Compound & Symmetry & System & Method & Density of states within about 0.2 eV of the Fermi level [states/eV per atom] \\
\hline
ordered PtS0.5Te0.5 & R3m, no. 160 & ultrathin sheet, 1-layer slab & PBE+D3(BJ) & 0.544 \\